r2SCAN run on Ta2Cr (I4/mmm, No. 139), +0.5% uniaxial strain along [110] finished: near-Fermi-level density of states (DOS, window half-width ≈ 0.2 eV) = 1.114 states/eV per atom, average Fermi velocity = 3.821 10⁵ m/s, strain energy = 0.111 meV per atom, uniaxial stress (tension positive) = 0.395 GPa
HSE06+D3(BJ) run on PtTa2Te6 (C2/m, No. 12), at 1 GPa finished: near-Fermi-level density of states (DOS, window half-width ≈ 0.2 eV) = 0.300 states/eV per atom
r²SCAN-L run on La2Pd4Pt2Al (C2/m, No. 12), +3.6% uniaxial strain along [001] finished: near-Fermi-level density of states (DOS, window half-width ≈ 0.2 eV) = 0.389 states/eV per atom
optB88-vdW run on CoCuIn (I4mm, No. 107), at 8 GPa finished: near-Fermi-level density of states (DOS, window half-width ≈ 0.2 eV) = 0.631 states/eV per atom, average Fermi velocity = 3.178 10⁵ m/s
HSE06 run on ordered Sn0.375Ge0.25Si0.375 (P3m1, No. 156), at 3 GPa finished: near-Fermi-level density of states (DOS, window half-width ≈ 0.2 eV) = 0.118 states/eV per atom
PBEsol run on Cr3Al4 (I4/mmm, No. 139), -2.4% biaxial strain in the (001) plane finished: near-Fermi-level density of states (DOS, window half-width ≈ 0.2 eV) = 0.476 states/eV per atom, degree of spin polarisation around E_F = -8.14 %, largest single-site spin moment (m_max) = 1.836 μ_B, magnetocrystalline anisotropy energy (positive for an easy axis) = 0.022 meV per atom, MCA energy density (+ easy axis, − easy plane) = 0.274 MJ/m³, μ_orb of the most magnetic element = 0.001 μ_B
HSE06 run on Sr4Al2Ge2BiAs (Pm, No. 6) finished: near-Fermi-level density of states (DOS, window half-width ≈ 0.2 eV) = 0.162 states/eV per atom
PBEsol run on TaRuCo2 (I4/mmm), +1.6% biaxial strain in the (001) plane finished: near-Fermi-level density of states (DOS, window half-width ≈ 0.2 eV) = 0.947 states/eV per atom, average Fermi velocity = 2.684 10⁵ m/s, strain energy = 9.319 meV per atom, mean in-plane normal stress in the tension-positive convention = 7.141 GPa